First-principles data

CdGa2Se2S2 (Fmm2); HSE06+D3; net magnetic moment: 0.00 μB/atom
PtPb2 (I4/mcm, no. 140); r2SCAN meta-GGA; net magnetic moment: 0.00 μB/atom
CsAs4O6I (P6/mmm); HSE06+D3; net magnetic moment: 0.00 μB/atom
HgAsO3 (P-31m, no. 162); r2SCAN+rVV10; net magnetic moment: 0.00 μB/atom
CaAlSnH (P3m1, no. 156); r2SCAN+rVV10; net magnetic moment: 0.00 μB/atom
CsCl-type VMn; r2SCAN meta-GGA; net magnetic moment: 0.10 μB/atom
Cd3GeO5 (P4/nmm, no. 129); r2SCAN+rVV10; net magnetic moment: 0.00 μB/atom
NiZrS2 (P2/m, no. 10); r2SCAN meta-GGA; net magnetic moment: 0.00 μB/atom